DFT-PBE predicts that LaThTc3Os [P-3m1, trigonal] has a net magnetic moment μ of 0.0 Bohr magnetons per atom.

BEEF-vdW gives LaIrGaSn2 [P4/nmm, tetragonal] a net magnetic moment μ of 0.0 Bohr magnetons per atom.